{"compound": "Pb4HgTe5", "space_group": "I4/mmm", "system": "-1% biaxial strain in the (001) plane", "method": "PET-MAD-S 1.6 (machine-learned potential)", "elastic strain energy [meV/atom]": 2.269, "avg. in-plane stress (+ = tension) [GPa]": -1.100}